A15 V₃Sn, under uniaxial strain of -0.5% in the [110] direction
functional: HSE
calculated band gap: 0.00 eV
lab value: unstrained V3Sn (A15, Pm-3n): band gap = 0 eV (a metal, no gap)

Zr₃SSe₅ (P3m1), under biaxial strain of +2% in the (0001) plane
functional: HSE06+D3(BJ)
calculated smallest direct gap: 1.365 eV
energy relative to the unstrained cell: 8.529 meV/atom
mean in-plane stress, positive in tension: 2.831 GPa

R-Nb2O5 (C2/m), +3.6% shear strain between [010] and [001]
functional: r²SCAN
calculated smallest direct gap: 3.342 eV
lab value: unstrained Nb2O5 (orthorhombic, Pbam): band gap = 3.5 eV

Ga₂Al₂N₃P (P3m1), under biaxial strain of -0.8% in the (0001) plane
functional: HSE
calculated band gap: 0.00 eV

PbLaO₂Br (I4mm)
functional: r²SCAN
remark: without LO-TO splitting
top optical phonon: 433 cm-1

Cu5Sn2 (P4/mmm)
functional: HSE
calculated band gap: 0.00 eV

AgCuZnSiTe₄ (I4̄)
functional: rev-vdW-DF2
mean electron mass: 0.06 m_e

Cs₆OSe₂ (P3̄m1)
functional: DFT-LDA
calculated smallest direct gap: 1.698 eV

Ba2SrPbPt2O6 (Cm)
functional: r2SCAN+rVV10
hole mass (harmonic mean over directions): 1.598 m_e
energy of mixing from BaSrPtO3 and BaPbPtO3 in the C2/m structure: -0.922 meV/atom

Ta₂WTi₂C₅ (P3m1), using the Ta₂WMo₂C₅ cell parameters
functional: HSE
calculated band gap: 0.00 eV

K₃PSe₃S (Cm)
functional: GGA-PBEsol
shear modulus (Hill average): 4.73 GPa
Young's modulus (Hill average): 12.87 GPa
Poisson's ratio (Hill average): 0.361
longitudinal speed of sound in a polycrystal: 2.745 km/s
transverse speed of sound in a polycrystal: 1.279 km/s

Ba₂AlBiO₆ (Fm3̄m)
functional: HSE
calculated smallest direct gap: 1.383 eV

TaNbAs₄ (Cm), under uniaxial strain of -3% in the [001] direction
functional: GGA-PBEsol
volume: 17.4 Å³/atom

Heusler TiCu₂Al, under biaxial strain of +1.6% in the (001) plane
functional: r²SCAN
density: 6.202 g/cm³
mean distance to the nearest neighbour: 2.600 Å
shortest distance from Ti to its first shell of neighbours: 2.600 Å
longest distance from Ti to its first shell of neighbours: 2.600 Å
strain normal to the (001) plane: -2.049 %

ZnCrO₃ (R3̄)
functional: r²SCAN
calculated band gap: 0.00 eV

TiVMoTe6 (Cm)
functional: rVV10
volume: 26.9 Å³/atom

TaIr (Cmcm)
functional: HSE
calculated band gap: 0.00 eV

zeta′-Au₅Sn
functional: GGA-PBEsol
remark: without LO-TO splitting
top optical phonon: 142 cm-1

BiTeF (P3m1), under uniaxial strain of +0.8% in the [112̄0] direction
functional: SevenNet-0+D3(BJ) (machine-learned potential)
remark: doubtful: it relaxed to a cell whose proportions differ from the given one's by over 8%
volume: 24.5 Å³/atom

Nb8Ni3Ru (C2/m)
functional: HSE
remark: doubtful: the cell and its end members may not have kept one structure
energy of mixing from Nb2Ru and Nb2Ni in the I4/mmm structure: 55.80 meV/atom

Pt₂Ni₂CuRu₃ (Fmmm), under biaxial strain of +2% in the (001) plane
functional: PBEsol+DMFT
largest lasting moment of a d shell in the paramagnet: 0.441 μB
largest instantaneous moment of a d shell: 1.626 μB
mass enhancement of the quasiparticles: 1.393

In₃Al₄P₄As₃ (R3m)
functional: AK13
mean electron mass: 0.23 m_e

InGa₃Te₂S₂ (P3m1)
functional: r2SCAN+D3(BJ)
lattice constant a: 3.892 Å
lattice constant c: 16.41 Å
density: 4.964 g/cm³
mean distance to the nearest neighbour: 2.515 Å
shortest distance from In to its first shell of neighbours: 2.607 Å
longest distance from In to its first shell of neighbours: 2.761 Å

Pd7Zn (I4/mmm)
functional: r²SCAN
lowest optical phonon at the zone centre (negative if imaginary): 94.86 cm⁻¹

Ga2Al5As2Sb5 (R3m)
functional: HSE
calculated band gap: 0.95 eV

Cu3CeBi2 (P-3m1)
functional: r²SCAN
energy of formation: -0.14 eV/atom

LaNiAl (C2/m)
functional: r²SCAN
phonon-limited resistivity at 300 K: 42.9 μΩ cm

Pb₃ZnSeTe₃ (Amm2)
functional: HSE
density: 7.219 g/cm³
mean distance to the nearest neighbour: 2.810 Å
lattice constant a: 4.462 Å
lattice constant b: 12.07 Å
lattice constant c: 9.808 Å
mean distance from the Zn site to its 4 nearest neighbours: 2.733 Å

RbLiMgTe₂ (I4̄m2)
functional: r²SCAN
mean lattice thermal conductivity at 300 K: 1.195 W/(m K)
lattice thermal conductivity across the c axis at 300 K: 1.535 W/(m K)
lattice thermal conductivity along the c axis at 300 K: 0.513 W/(m K)
mean lattice thermal conductivity at 300 K with a single isotope of each element: 1.228 W/(m K)

Zn₂Cd₃In₂S₈ (F222)
functional: PET-OMAD-S (machine-learned potential)
transverse speed of sound in a polycrystal: 2.109 km/s
elastic Debye temperature: 245.6 K

Ti₃Mo₂Cu (P4/mmm)
functional: PET-OMat-S (machine-learned potential)
remark: without LO-TO splitting
top optical phonon: 282 cm-1

CaRuAl2 (P4/mmm)
functional: optB88-vdW
volume: 18.2 Å³/atom